Simulation summary

compound & symmetry & case & theory & remark & min. internuclear distance [Å] \\
\hline
PtPdIn & C2/m, No. 12 & - & r²SCAN & - & 2.743 \\
Rb2TcCl2I4 & C2/m & - & r²SCAN & - & 2.341 \\
La$_{3}$Au$_{2}$As$_{4}$ & C2/m, No. 12 & - & r²SCAN & - & 2.562 \\
Bi$_{3}$Sb$_{2}$Te$_{2}$ & C2/m, No. 12 & - & r²SCAN & - & 2.892 \\
LaCoN3 & C2/m & - & r²SCAN & - & 1.170 \\
Cd2Zn3S5 & Cm & - & HSE06 & - & 2.335 \\
monoclinic Cu$_{2}$SiS$_{3}$ & Cc, No. 9 & - & PBEsol & - & 2.106 \\
inverse trirutile Cr$_{2}$TeO$_{6}$ & - & (001) face, 9.1 Å thick layer & HSE06 & doubtful: the cell's symmetry or starting geometry may have kept it from a lower structure & 1.577 \\
rubidium hyperoxide & C2/c, No. 15 & - & r²SCAN & - & 1.331 \\
Pd8Au3 & C2/m & - & r²SCAN & - & 2.792 \\
WSnF5 & C2/c & (100) surface, 8.4 Å film & r²SCAN & doubtful: the cells may differ in a second way, such as a distortion that only some of them made, so their differences needn't come from the stated change & 1.887 \\
ordered AlP$_{0.6}$As$_{0.4}$ & C2, No. 5 & - & r²SCAN & - & 2.375 \\
Ti$_{2}$Ta & P6/mmm, No. 191 & (10-11) face, 4.5 Å thick layer & r²SCAN & doubtful: the cells may differ in a second way, such as a distortion that only some of them made, so their differences needn't come from the stated change & 2.568 \\
yttrium disulfide & P2$_{1}$/c, No. 14 & - & PBEsol & - & 2.177 \\
Ga$_{2}$NP & Cm, No. 8 & - & HSE06 & - & 1.953 \\
Ag$_{2}$Pd$_{3}$Sn & C2/m, No. 12 & - & r²SCAN & - & 2.762 \\